1. monoclinic hafnia, Ca–C defect pair (CaHf–CO), lowest formation energy configuration for each q: DD-r²SCAN (remark: not checked against measurements) trap level Et − Ev (0/−1) 3.94 eV, pressure coefficient of ε(0/-1) − EV 3 meV/GPa, d[EC − ε(0/-1)]/dP 5 meV/GPa
2. trinickel silicide (Pm-3m), I at an interstitial site (I_{i}), another low site, I takes a site of Si and pushes that atom out, I next to 12 Ni, host Si/Ni displaced off the lattice sites, 0.02 Å from the nearest ideal Si site: RPBE on rescaled r²SCAN geometries (remark: not checked against measurements; the lowest interstitial has a host atom off its site, which may take a high barrier to reach; the whole cell distorts with the interstitial, so it may depend much on the cell's size; the small cell strains the interstitial, raising its energy) relative energy above the r2SCAN most stable site (I next to 12 Ni, host Ni/Si displaced off the lattice sites), without zero-point energy 0.07 eV
3. bare Al(111), intact adsorbed hexafluorobutadiene, coverage 0.91 per nm²: r²SCAN on r²SCAN+rVV10 geometries (remark: at best metastable, as a reacted form is lower) work function after adsorption 5.11 eV
4. bare Mo(110) surface, O atom (bonded to C, and to 2 Mo of the surface; one of 2 alike) of intact adsorbed Co(CO)3(NO), areal coverage of 0.89 per square nanometer: PBEsol ΔSCF on r²SCAN+rVV10 geometries (remark: its lab check passed, but had no case like this) O 1s binding energy (referenced to the Fermi level, calibrated to one measured line) 531.54 eV
5. amorphous In-Ga-Zn oxide (In:Ga:Zn = 4:1:1), Ga atom (bonded to 4 O; 3.91 Å from the defect) at an O vacancy (charge +2; the missing O was bonded to 4 In; nearest metals In at 2.2 Å, In at 2.5 Å, In at 2.5 Å, In at 2.6 Å and In at 3.1 Å): r2SCAN (remark: such values missed their lab check; a learned potential made the glass) ⁷¹Ga NMR quadrupolar coupling parameter C_Q -8.5 MHz, electric-field-gradient (EFG) asymmetry η 0.62
6. product complex of the gas-phase ligand exchange Ir(EtCp)(CO)2 + Al(CH3)3 → Ir(CH3)(CO)2 + Al(EtCp)(CH3)2, spin multiplicity 1: ωB97M-V//ωB97X-D3(BJ) (remark: not checked against measurements) ΔH_298 with respect to the isolated reactants -3.8 kJ/mol
7. a-In–Ga–Zn–O with cation ratio In:Ga:Zn = 1:2:1, O atom (bonded to 2 In, 1 Ga and 1 Zn; 3.38 Å from the defect) at interstitial H (charge +1; as a hydroxyl; nearest metals In at 2.6 Å, Zn at 2.7 Å, In at 2.8 Å, Zn at 2.9 Å and In at 3.0 Å): LAK on r²SCAN geometries (remark: such values missed their lab check; a learned potential made the glass) electric quadrupole coupling constant C_Q of the O-17 nucleus 2.29 MHz
8. isolated Sb adatom at the A-type step (square microfacet) of Cu(111): transition-state theory on r²SCAN+rVV10 (remark: this method missed its lab check on barriers) downhill hop rate across the step edge, per path, 25 °C 7.3 s⁻¹, downhill hop rate across the step edge, per path, 100 °C 1300 s⁻¹, downhill hop rate across the step edge, per path, 250 °C 520000 s⁻¹, downhill hop rate across the step edge, per path, 400 °C 1.4e+07 s⁻¹
9. dissociation of adsorbed CH3CH(CH3)OH into adsorbed CH3CH(CH2)OH and H on the Ir(111) surface precovered with 1.9 MeCp ligands per nm², 1.61 nm² surface supercell: optB88-vdW//rev-vdW-DF2 (remark: the same calculation in rev-vdW-DF2 missed its lab check on clean surfaces' barriers; it binds differently on the clean surface; the clean surface's cell may differ in width) difference in gas-referenced transition-state energy between the covered and clean surfaces (covered − clean) 0.25 eV
10. argutite (germania), N–Al defect pair (NO–AlGe), lowest formation energy configuration for each q: r2SCAN (remark: depends on the cell's size; not checked against measurements) algebraically smallest eigenvalue of Pij, the elastic dipole tensor, in the +4 charge state with EF at the valence-band edge (positive if the crystal expands) 15.3 eV, elastic dipole P_mid (intermediate eigenvalue, positive for outward expansion of the crystal), charge +4, EF = VBM 20.6 eV, P1 in the +4 charge state for EF = Ev (elastic dipole principal values ordered P1 ≥ P2 ≥ P3, positive for dilatation of the crystal) 32.9 eV
11. first transition state in the aqueous cleavage of the B-N bond of B(NH2)2-NHB(NH2)2 (a cluster model of boron nitride) by F⁻, 3 further explicit waters, etchant at 1 mol/L, associative path; at this point: B-F forms: ωB97M-V/SMD//B3LYP-D4 B(central)–N(leaving) Wiberg index 0.95, q_IAO(central B) 0.76 e, intrinsic atomic orbital (IAO) charge of the departing nitrogen -0.84 e, bond order (Wiberg) of the nascent B–F bond 0.28
12. p(2×2)-O on Ru(0001) at a quarter monolayer in hcp hollows, band of the umbrella of CH3 bonded to Si (3 modes per cell) at the reacting site after the step SiMe3(NMe2) → SiMe3* + NMe2*, 1.0 nm² supercell: rev-vdW-DF2 (remark: such values missed their lab check in r2SCAN+rVV10; the product may have lower forms) ω_harm (intensity-weighted mean) 1237 cm⁻¹
13. germanium, substitutional Ta atom (TaGe), q = +1, Ta relaxed off-site to a vacancy–interstitial-like geometry, no electron–phonon scattering, defect density 1e20 cm⁻³: HSE06 (partly with r²SCAN force constants) + T-matrix and Boltzmann transport (remark: the same calculation in r2SCAN missed its lab check on dopants that give free carriers; from a small supercell, whose images affect the defect strongly) average rate of phonon scattering by defects at 0.5 THz from bond-stiffness changes alone 0.062 ns⁻¹, average rate of phonon scattering by defects at 1 THz from bond-stiffness changes alone 1.1 ns⁻¹, average rate of phonon scattering by defects at 1.5 THz from bond-stiffness changes alone 8.5 ns⁻¹, average rate of phonon scattering by defects at 2 THz from bond-stiffness changes alone 76 ns⁻¹, average rate of phonon scattering by defects at 3 THz from bond-stiffness changes alone 140 ns⁻¹, average rate of phonon scattering by defects at 4 THz from bond-stiffness changes alone 170 ns⁻¹
14. gas-phase ligand exchange TiCpCl3 + SiH3N(CH3)2 → Ti(N(CH3)2)CpCl2 + SiH3Cl: ωB97M-V//ωB97X-D3(BJ) Eckart tunneling coefficient of the highest-lying transition state at 100 °C 1, Eckart tunneling coefficient of the highest-lying transition state at 200 °C 1, Eckart tunneling coefficient of the highest-lying transition state at 300 °C 1, Eckart tunneling coefficient of the highest-lying transition state at 400 °C 1
15. rutile stannic oxide, Au-on-Sn substitution (AuSn), charge 0, spin 1/2, about C2h symmetry, nucleus: Sn with 6 O at 2.02 to 2.07 Å, 3.75 Å from the atom with the most spin, mean of 2 alike: HSE06 Voronoi spin population of the atom 0.002 electrons, integrated p spin density inside the atomic PAW sphere 0.001 electrons, Nd↑ − Nd↓ in the atom's PAW sphere 0.003 electrons, f-orbital spin population in the atom's PAW sphere 0.001 electrons
16. amorphous In-Ga oxide (In:Ga = 2:1), O atom (neighbours Ga at 1.91 Å (which has 4 O), In at 2.12 Å (5 O), In at 2.21 Å (5 O), In at 2.31 Å (6 O); 2.32 Å from the defect) at an O vacancy (charge 0; the missing O was bonded to 4 In; nearest metals In at 1.7 Å, In at 1.9 Å, In at 2.3 Å, In at 2.4 Å and Ga at 3.5 Å): HSE06 ΔSCF on r²SCAN geometries (remark: not checked against measurements; a learned potential made the glass; it may ionize in a larger cell) ΔEB(O 1s) with respect to the pristine-film O average 0.09 eV
17. bixbyite indium(III) oxide, N at an interstitial site (N_{i}), charge +2, spin 1/2, about C1 symmetry, nucleus: In with 6 O at 2.10 to 2.27 Å, 2.85 Å from the atom with the most spin: HSE06 (remark: the isotropic part lacks core polarization) ¹¹⁵In hyperfine A-tensor eigenvalue with the smallest absolute value 61.9 MHz, indium-115 hyperfine tensor eigenvalue with the second-largest absolute value 62.9 MHz, A(¹¹⁵In) principal value (largest in magnitude) 70.3 MHz
18. polar orthorhombic (Pca21) ZrO2 with Ce on 12.5% of the cation sites, Zr28Ce4O64 SQS supercell, one configuration, matched to the polar phase's (001) plane at -2% biaxial strain, own lowest-energy orientation: r²SCAN+rVV10 (remark: not checked against measurements) theoretical bandgap (counting any defect levels) 2.33 eV
19. a-In–Ga–Zn–O with cation ratio In:Ga:Zn = 1:3:2, Ga atom (neighbours O at 1.83, 1.83 and 1.94 Å; H at 1.55 Å; nearest metal Zn at 2.78 Å; 1.55 Å from the defect) at interstitial H (charge -1; as H on metal; nearest metals Ga at 1.6 Å, Zn at 2.3 Å, Zn at 2.4 Å, Ga at 2.7 Å and Zn at 3.1 Å): LAK ΔSCF on r²SCAN geometries (remark: not checked against measurements; a learned potential made the glass; usually not the lowest form at this charge; without the cell's charged background, about 0.2 eV higher per unit of positive charge) ΔEB(Ga 2p) with respect to the pristine-film Ga average -0.13 eV
20. the aqueous cleavage of the Hf-O bond of Hf(OH)F2-OHf(OH)3 (a cluster model of HfO2) by H2O2 (keeping its O-O bond), 3 further explicit waters, etchant at 1 mol/L, a path on which the metal first binds the new group: LC-ωPBE-D3(BJ)/SMD//B3LYP-D4 (remark: this method missed its lab check; the metal has fewer neighbors than in many solids, so may react far more easily than its film; the metal may hold too few waters; ωB97M-V's barriers on metals are below measured ones; forms with a further bridge, which can be much lower, were left out) maximum Gibbs energy rise from the reactants or any minimum to a later transition state at 25 °C 67.8 kJ/mol, log₁₀(k_TST/s⁻¹) per bond (25 °C, [etchant] = 1 M) 0.9
21. the gas-phase protolysis RuCp2 + CH3C(O)OH → Ru(CH3C(O)O)Cp + CpH: ωB97M-V//ωB97X-D3(BJ) (remark: this method missed its lab check on activation energies) activation enthalpy at 298 K relative to the separated reactants on the singlet surface 201.8 kJ/mol
22. In-Zn-O in the amorphous phase (In:Zn at. ratio 2:1), In atom (bonded to 5 O; 3.56 Å from the defect) at an O vacancy (charge 0; the missing O was bonded to 3 In; nearest metals In at 1.7 Å, In at 2.1 Å, In at 3.4 Å, In at 3.6 Å and In at 3.8 Å): HSE06 on r²SCAN geometries (remark: such values missed their lab check, which had only other elements; a learned potential made the glass; it may ionize in a larger cell) ¹¹⁵In C_Q -168 MHz
23. gaseous Zr(vinyl)(NMe2)3⁻, doublet, anion of: tris(dimethylamido)(vinyl)zirconium: ωB97X-D3(BJ) (remark: the ion is at best metastable) lowest Hirshfeld group spin population among the N(CH3)2 ligands 0.02, highest Hirshfeld fragment spin population among the dimethylamido ligands 0.04
24. β-phase Si3N4(0001) at coverages of 6.0 NH2 nm⁻² and 6.0 NH nm⁻², reaction N-H* + Mg(EtCp)2 → N-Mg(EtCp)* + EtCpH (first ligand exchange), 1.50 nm² surface cell: HSE06-D3(BJ)//r²SCAN+rVV10 with a ωB97M-V cluster correction (remark: r2SCAN+rVV10 missed its lab check on barriers; includes a rearrangement after desorption) largest energy rise from any state to any later state along the reaction coordinate, including product desorption 1.43 eV
25. the aqueous oxidation of the Si-Si bond of Si(SiH3)(OH)2-SiH3 (a cluster model of silicon) by H2O2, 1 further explicit water, etchant at 1 mol/L, multistep oxidation: ωB97M-V/SMD//B3LYP-D4 (remark: this method missed its lab check) E_elec(RC) rel. to isolated reactants -33.9 kJ/mol, electronic energy of TS1 (Si–O bond formation and 2 H transfers) relative to the separated reactants 46.7 kJ/mol, ΔE_elec of the intermediate (adduct) vs. separated reactants 18.3 kJ/mol, Eel(TS2) − Eel(separated reactants) for Si-O bond formation, Si-Si and O-O bond cleavage and H transfer 35.2 kJ/mol, ΔE_elec of the product complex vs. separated reactants -591.2 kJ/mol
26. InAlP2 (P-4m2) containing 1.4×10²¹ Si atoms/cm³ in place of 12.5% of the In atoms, periodically doped ordered alloy, neutral impurities, r2SCAN cell parameters from before doping, excluding SOC: r2SCAN (remark: not checked against measurements; the sampled k-points may miss some valleys) Fermi level referenced to the CBM in the charged, jellium-compensated undoped cell with as many conduction electrons 0.383 eV
27. In-Ga-O in the amorphous phase (In:Ga at. ratio 3:1), In atom (bonded to 6 O; 3.27 Å from the defect) at interstitial H (charge -1; as H on metal; nearest metals In at 1.9 Å, In at 2.0 Å, Ga at 2.7 Å, In at 3.2 Å and In at 3.2 Å): r2SCAN (remark: not checked against measurements; a learned potential made the glass; usually not the lowest form at this charge; includes a lasting rearrangement of the glass; without the cell's charged background, about 0.2 eV higher per unit of positive charge; with the core hole its sign may differ) initial-state In 1s core-level shift (CLS) from the mean In binding energy in the defect-free film 0.41 eV, initial-state In 1s core-level binding energy shift relative to the same atom in the defect-free structure 0.06 eV
28. Cu3Al intermetallic (Pmmn), free-standing [100] NW (diameter 0.76 nm), a shorter than b, 16 atoms per repeat, as Al4Cu12, 300 K, current along the wire: r2SCAN (remark: not checked against measurements) G_ball (ΔEF = -0.2 eV) 7.91 G₀, G_ball (ΔEF = -0.1 eV) 6.11 G₀, G_ball (ΔEF = +0.1 eV) 5.95 G₀, G_ball (ΔEF = +0.2 eV) 5.86 G₀
29. SiH(OH)2-SiH3 + OH⁻ + N(CH3)4⁺ (aqueous Si–Si cleavage, Si cluster model), microsolvated by 3 additional H2O, c(preassociated etchant) = 1 mol/L, associative path: PBE0-D3(BJ)/SMD//B3LYP-D4 (remark: this method missed its lab check; rough, as its top isn't a saddle) maximum Gibbs energy rise from the reactants or any minimum to a later transition state at 25 °C 54.0 kJ/mol, common logarithm of the transition-state theory (TST) rate per bond per second with 1 molar pre-associated etchant at 25 °C 3.3
30. a-InGaZnO4 (low density, 5.53 g/cc), O atom (neighbours Ga at 1.82 Å (which has 4 O), Ga at 1.84 Å (4 O), Zn at 1.97 Å (3 O); 2.66 Å from the defect) at an O vacancy (charge 0; the missing O was bonded to 2 Ga and 2 Zn; nearest metals Ga at 1.2 Å, Zn at 1.8 Å, Zn at 1.9 Å, Ga at 2.6 Å and Ga at 2.9 Å), 1 eV broadening, energies calibrated against the measured ZnO peak: r²SCAN with a full core hole (remark: not checked against measurements; a learned potential made the glass) O K-edge XANES peak height (absolute cross section, peak 1 of 2) 0.91 Mb, cross section at the 2nd of 2 maxima in the O K-edge NEXAFS 1.32 Mb
31. indium(III) phosphide, Si–P defect pair (SiIn–PIn), charge +2, spin 1/2, about Cs symmetry, nucleus: P with 3 P at 2.24 to 2.25 Å, part of the defect, 2.8 Å from the atom with the most spin: PBEsol on HSE06 geometries Voronoi spin population of the atom 0.193 electrons
32. wurtzite GaN (P63mc), In on Ga's site next to Mn on Ga's site, charge +1, spin 3/2, about C1 symmetry, nucleus: Mn with 4 N at 1.86 to 1.93 Å, part of the defect and with the most spin: PBEsol on HSE06 geometries Voronoi spin population of the atom 2.695 electrons